Computed values

pristine (101) facet of anatase TiO<sub>2</sub>, S atom (bonded to H and C, and to Ti of the surface) of intact adsorbed MeSH, coverage 0.86 per nm² by HSE06 ΔSCF on r²SCAN+rVV10 geometries (remark: its lab check passed, but had no case like this) → core-level S 2p3/2 binding energy (from the vacuum level of the adsorbate-free surface, calibrated to one measured line) 169.34 eV
amorphous SiO<sub>2</sub> on an amorphous InGaZnO<sub>4</sub> substrate, added S atom (bonded to 1 Si at 2.13 Å, 1 Ga at 2.31 Å and 1 In at 2.60 Å; 0.7 Å into the amorphous InGaZnO4 from the interface) at an O vacancy with added S (charge 0; 0.7 Å into the amorphous InGaZnO4 from the interface) in a stack by PBEsol ΔSCF on HSE06 geometries (remark: atoms' shifts narrowly missed their lab check; one small model of the interface) → core-level S 2p3/2 binding energy (from the valence band maximum of amorphous InGaZnO4, calibrated to one measured line) 160.02 eV
dimerized Ge(100) (2×1) fully covered by SH/H pairs, one per dimer, with the SH groups in line along one side of the row, surface S atom (bonded to Ge, and to Si of the adsorbate; 0.1 Å above the adsorbate-free surface's top heavy atom) beside the adsorbed product of the step S-H* + SiH3(NiPr2) → S-SiH3* + HNiPr2, coverage 0.78 per nm² by HSE06 ΔSCF on r²SCAN+rVV10 geometries (remark: its lab check passed, but had no case like this; the product may have lower forms) → core-level S 2p3/2 binding energy (from the vacuum level of the adsorbate-free surface, calibrated to one measured line) 166.88 eV
clean W(110), S atom (bonded to 4 W of the surface) of reacted COS (split into CO (on W) and S (on W)), coverage 0.88 per nm² by r²SCAN ΔSCF on r²SCAN+rVV10 geometries (remark: its lab check passed, but had no case like this; other products may be lower) → core-level S 2p3/2 binding energy (from the Fermi level, calibrated to one measured line) 161.86 eV
bare α-Al2O3(1-102), S atom (bonded to H and C, and to Al of the surface; donating an H bond to O) of intact adsorbed EtSH, coverage 0.82 per nm² by PBEsol ΔSCF on r²SCAN+rVV10 geometries (remark: its lab check passed, but had no case like this; at best metastable, as a reacted form is lower) → core-level S 2p3/2 binding energy (from the vacuum level of the adsorbate-free surface, calibrated to one measured line) 168.80 eV
amorphous Ta2O5 with 4.7 OH per nm², S atom (bonded to H and C, and to Ta of the surface) of intact adsorbed EtSH, coverage 0.79 per nm² by HSE06 ΔSCF on r²SCAN+rVV10 geometries (remark: its lab check passed, but had no case like this; one small patch, and a learned potential made the glass; the surface is metastable, as it has a lower form) → core-level S 2p3/2 binding energy (from the vacuum level of the adsorbate-free surface, calibrated to one measured line) 168.58 eV